DFT results

When Sc3WHf3N8 in R-3m is calculated with DFT-r2SCAN, the density of states within about 0.4 eV of the Fermi level is 0.295 states/eV per atom. When SrCuZnAs2 in C2 is calculated with vdW-DF2, the density of states within about 0.4 eV of the Fermi level is 0.359 states/eV per atom. When Ni12AlSi3 in P4/mmm is calculated with PBEsol+SOC, the density of states within about 0.4 eV of the Fermi level is 0.802 states/eV per atom. We ran r²SCAN+D3(BJ) on Mo10B4AsP in I422 (uniaxially strained by -1% along [100]) and found that its density of states within about 0.4 eV of the Fermi level is 0.617 states/eV per atom, its energy relative to the unstrained cell is 1.349 meV/atom and its uniaxial stress, positive in tension is -3.515 GPa. When FeCo4Ni8 in C2/m (under an applied pressure of 8 GPa) is calculated with HSE12, the density of states within about 0.4 eV of the Fermi level is 0.283 states/eV per atom, the spin polarisation near the Fermi level is -33.00 % and the largest spin moment on one atom is 3.356 μB. We ran DFT-PBEsol on CsRbCd2SbP in P-3m1 (lattice fixed to that of CsRbZn2SbP) and found that its density of states within about 0.4 eV of the Fermi level is 0.172 states/eV per atom, its shear modulus (Hill average) is 14.48 GPa, its Young's modulus (Hill average) is 38.77 GPa, its elastic constant C11 is 73.11 GPa, its elastic constant C12 is 40.74 GPa and its elastic constant C13 is 25.92 GPa. We ran DFT-r2SCAN on CrPt5P in P4/mmm (AFM, alternating (001) planes) and found that its density of states within about 0.4 eV of the Fermi level is 0.718 states/eV per atom, its largest spin moment on one atom is 3.438 μB and its energy relative to the ferromagnetic start is 38.67 meV per Cr atom. When CaHgGe in Pnma is calculated with MS1, the density of states within about 0.4 eV of the Fermi level is 0.267 states/eV per atom. We ran DFT-PBEsol on Lu3TiO in Pm-3m and found that its density of states within about 0.4 eV of the Fermi level is 1.140 states/eV per atom, its spin polarisation near the Fermi level is 3.01 %, its highest zone-centre vibration of the computed cell is 376.9 cm⁻¹ and its largest spin moment on one atom is 0.841 μB. When Sr2NiO4 in I4/mmm (spins ferromagnetic) is calculated with DFT (LDA), the density of states within about 0.4 eV of the Fermi level is 0.990 states/eV per atom, the spin polarisation near the Fermi level is -17.49 % and the largest spin moment on one atom is 0.219 μB. We ran TM on SnW3Se5Te3 in P3m1 and found that its density of states within about 0.4 eV of the Fermi level is 0.471 states/eV per atom. We ran DFT-PBEsol on Rh6CuNiAl4 in I4/mmm (biaxially strained by +2.4% in the (001) plane) and found that its density of states within about 0.4 eV of the Fermi level is 0.721 states/eV per atom, its spin polarisation near the Fermi level is -22.18 %, its largest spin moment on one atom is 0.769 μB and its mean in-plane stress, positive in tension is 7.032 GPa. We ran DFT-HSE06 on PuGa3 in Pm-3m (remark: doubtful: the cells may be in different spin or electronic states, so their differences needn't come from the stated change) and found that its density of states within about 0.4 eV of the Fermi level is 0.542 states/eV per atom and its largest spin moment on one atom is 5.179 μB. We ran DFT-HSE06 on WCu6Al5 in Cmmm and found that its density of states within about 0.4 eV of the Fermi level is 0.258 states/eV per atom. We ran HSE12 on UTcC2 in Pnma (+4.5% shear, axes [001] and [100]) and found that its density of states within about 0.4 eV of the Fermi level is 0.531 states/eV per atom. When TaW3Te8 in P-6m2 is calculated with HSEsol (remark: doubtful), the density of states within about 0.4 eV of the Fermi level is 0.183 states/eV per atom. We ran DFT-r2SCAN on YSc2Hf3N6 in C2/m (biaxially strained by +2% in the (010) plane) and found that its density of states within about 0.4 eV of the Fermi level is 0.243 states/eV per atom, its energy relative to the unstrained cell is 14.56 meV/atom and its mean in-plane stress, positive in tension is 9.738 GPa. We ran DFT-r2SCAN on Sr8AuN4 in R-3m and found that its density of states within about 0.4 eV of the Fermi level is 0.240 states/eV per atom. We ran DFT (LDA) on Hf2CN in Pmm2 and found that its density of states within about 0.4 eV of the Fermi level is 0.204 states/eV per atom. When Mo3NbSe8 in P-6m2 is calculated with GFN1-xTB (tight binding) (remark: doubtful: it relaxed to a cell whose proportions differ from the given one's by over 8%), the density of states within about 0.4 eV of the Fermi level is 0.339 states/eV per atom. We ran DFT-PBEsol on PdPt3Si4 in Cm and found that its density of states within about 0.4 eV of the Fermi level is 0.246 states/eV per atom and its energy relative to the Pm order is 1.323 meV/atom. When Y6Ag4AlGa in C2/m (biaxially strained by +2.4% in the (010) plane) is calculated with r²SCAN+rVV10, the density of states within about 0.4 eV of the Fermi level is 0.733 states/eV per atom. When Cu6Hf2TaAs6 in P-31m is calculated with DFT-r2SCAN, the density of states within about 0.4 eV of the Fermi level is 0.338 states/eV per atom. We ran DFT-r2SCAN on PuB12 (plutonium dodecaboride) in Fm-3m (uniaxially strained by +2% along [001]) and found that its density of states within about 0.4 eV of the Fermi level is 0.160 states/eV per atom, its spin polarisation near the Fermi level is 21.56 %, its largest spin moment on one atom is 4.532 μB, its energy relative to the unstrained cell is 4.040 meV/atom and its uniaxial stress, positive in tension is 8.265 GPa. When Hf3Te2Se in C2/m is calculated with r²SCAN+D3(BJ), the density of states within about 0.4 eV of the Fermi level is 0.562 states/eV per atom. We ran DFT-r2SCAN on MnTaMoIr in P4/nmm (remark: doubtful) and found that its density of states within about 0.4 eV of the Fermi level is 0.684 states/eV per atom, its spin polarisation near the Fermi level is 70.52 %, its largest spin moment on one atom is 3.560 μB, its orbital moment of the most magnetic element is 0.056 μB and its energy relative to the F-43m order is 26.46 meV/atom. We ran optB86b-vdW on Mn3Se4 in Fd-3m (lattice fixed to that of Ni3Se4) and found that its density of states within about 0.4 eV of the Fermi level is 0.918 states/eV per atom, its spin polarisation near the Fermi level is -58.82 % and its largest spin moment on one atom is 3.063 μB. We ran DFT-PBEsol on Fe5Sn2Si in Cmmm (uniaxially strained by -1.5% along [010]) (remark: not the ground state) and found that its density of states within about 0.4 eV of the Fermi level is 1.029 states/eV per atom, its spin polarisation near the Fermi level is 15.17 %, its largest spin moment on one atom is 2.611 μB, its energy relative to the unstrained cell is 0.738 meV/atom and its uniaxial stress, positive in tension is -1.234 GPa. We ran MS2 on Ge3Sn8C in P3m1 and found that its density of states within about 0.4 eV of the Fermi level is 0.163 states/eV per atom. When CoIn2 in Fddd (under an applied pressure of 10 GPa) is calculated with DFT-r2SCAN, the density of states within about 0.4 eV of the Fermi level is 0.804 states/eV per atom. When SrCo3V4O12 in Im-3 is calculated with DFT-PBEsol (remark: doubtful), the density of states within about 0.4 eV of the Fermi level is 0.844 states/eV per atom and the spin polarisation near the Fermi level is -26.20 %. We ran OFR2 on CuPd3Au2Sn8 in Pm and found that its density of states within about 0.4 eV of the Fermi level is 0.360 states/eV per atom.